| Formula | Space group | Case | Theory | Remark | Result |
|---|---|---|---|---|---|
| PdGeBi | #12 | - | DFT (r2SCAN) | - | minimum distance between any two atoms 2.526 Å |
| In5Al2As7 | #1 | - | DFT (r2SCAN) | - | lattice parameter a 4.227 Å; cell length b 7.319 Å; cell length c 12.69 Å |
| Ba2SrFeO6 | #87 | - | hybrid DFT (HSE06) | doubtful: it includes the strain energy of another functional's geometry | heat of formation -1.99 eV atom⁻¹ |
| MgZnTe2 | #62 | neutral vacancy on the Zn sublattice, 32-atom host supercell | hybrid DFT (HSE06) | doubtful: the moment doesn't fit the electron count, so bands are partly filled on this k-mesh | calculated largest energy gap near the Fermi level 2.172 eV; calculated HOMO-LUMO energy gap ΔEHL 0.000 eV; net spin magnetization integrated over the cell 1 μ_B; largest on-site spin moment 0.502 μ_B |
| Ge7S3SeTe3 | P1 | Sb substituting for Ge (next to 1 S and 2 Se), 1 in 14 | BEEF-vdW | - | calculated HOMO-LUMO energy gap ΔEHL 0.000 eV |
| ReOCl4 | #79 | N replacing O, on 1 of 5 sublattice sites | DFT (LDA) | doubtful: the moment doesn't fit the electron count, so bands are partly filled on this k-mesh | net spin magnetization integrated over the cell 3.769 μ_B; largest on-site spin moment 0.574 μ_B |
| CsBiSSe | #160 | - | MACE-MPA-0 (machine-learned potential) | - | GH 16.98 GPa; Hill Young's modulus EH 43.42 GPa; c11 54.94 GPa; c12 17.15 GPa; c13 22.44 GPa; c33 61.38 GPa |
| MgCu2SiS4 | Pmn21 | W substituting for Cu, 1 in 8 | PET-OMat-S (machine-learned potential) | - | energy of substitution 4.63 eV |
| (1 0 1) Ta2Nb2Mn surface | #139 | 12.4 Å thin film | HISS | - | electronic density of states near the Fermi level (within about 0.2 eV) 0.642 states/eV per atom |
| La5ScZn4 | - | film with its surfaces parallel to the (110) planes, approximately 8 Å thick, with Cu on the outermost Zn sites | optPBE-vdW | - | electron work function 3.09 eV |
| (10-10) Mg6RhAg2 surface | #164 | 8.0 Å thin film | r2SCAN+SOC | - | surface energy σ 0.98 J/m^2 |
| MnCoSn4 | #12 | Ni replacing Co, on 1 of 4 sublattice sites | vdW-DF2 | doubtful: it includes the strain energy of another functional's geometry | energy of substitution -0.34 eV |
| TiRh3 | - | (111) film, about 13 Å thick, with Ir for the outermost Rh | DFT (LDA) | - | calculated VBM–CBM gap 0.00 eV |
| CeCuAl | #189 | - | DFT (r2SCAN) | - | magnetization M 0.35 μB/atom |
| ZrTiSe3Te | #6 | neutral vacancy on the Se sublattice (site 3 of 6), 24-atom cell, μi = μi(pure element) | r2SCAN+D3(BJ) | - | E_f 3.60 eV |
| (1 1 0) SrCa4Mg surface | #123 | 8.5 Å thin film | DFT (r2SCAN) | - | surface energy σ 0.50 J/m^2 |